{"formula": "La5Rh2In2", "sg": "Cmce", "xc": "r²SCAN", "ρλ along the worst axis [×10⁻¹⁶ Ω m²]": 38.4}
{"formula": "Ti₆BN₃", "sg": "P2₁/m", "xc": "r²SCAN", "ρλ along the worst axis [×10⁻¹⁶ Ω m²]": 49.7}
{"formula": "La₂Pt₄CuGa₃", "sg": "P4̄m2", "xc": "r²SCAN", "ρλ along the worst axis [×10⁻¹⁶ Ω m²]": 31.9}
{"formula": "V₅Cr₄Co", "sg": "P4/mmm", "xc": "r²SCAN", "ρλ along the worst axis [×10⁻¹⁶ Ω m²]": 16.3, "transport spin polarization Pt [%]": -21}
{"formula": "Sr₂Pd₄GaSn₃", "sg": "P4̄m2", "xc": "r²SCAN", "ρλ along the worst axis [×10⁻¹⁶ Ω m²]": 27.0}
{"formula": "BaAg2In2", "sg": "I4/mmm", "xc": "r²SCAN", "ρλ along the worst axis [×10⁻¹⁶ Ω m²]": 26.9}
{"formula": "Ca₂Cu₅Ga₅", "sg": "Pmmm", "xc": "r²SCAN", "ρλ along the worst axis [×10⁻¹⁶ Ω m²]": 17.2}
{"formula": "SrAu₈Al₄", "sg": "I4/mmm", "xc": "r²SCAN", "ρλ along the worst axis [×10⁻¹⁶ Ω m²]": 15.2}
{"formula": "LaY₂ScTe₄", "sg": "P2/m", "xc": "r²SCAN+rVV10", "ρλ along the worst axis [×10⁻¹⁶ Ω m²]": 14.3}
{"formula": "Hf2Zr3TaN6", "sg": "C2/m", "xc": "r²SCAN", "ρλ along the worst axis [×10⁻¹⁶ Ω m²]": 8.59}
{"formula": "MgZr₂TiC", "sg": "P4/mmm", "xc": "r²SCAN", "ρλ along the worst axis [×10⁻¹⁶ Ω m²]": 59.7}
{"formula": "MnFe₂Rh₃", "sg": "P4/mmm", "xc": "r²SCAN", "ρλ along the worst axis [×10⁻¹⁶ Ω m²]": 22.3, "transport spin polarization Pt [%]": 85}